{"formula": "freestanding (111)-oriented monoclinic Hf0.5Zr0.5O2 (P21/c) thin film with a thickness of 6 cation layers", "case": "Hf and Zr in alternate planes, bare, 2 Gd on Hf sites and 1 O vacancy per 49 Å² cell, dopants in the outermost cation layer", "xc": "r2SCAN on r2SCAN+rVV10 geometries", "remark": "not checked against measurements", "ΔE_sol (host + bixbyite Gd2O3 → doped host + monoclinic HfO2) [eV per Gd]": -0.403, "Δ(E_vac,near − E_vac,far) on doping (faces near to and far from the dopants) [eV]": -0.34}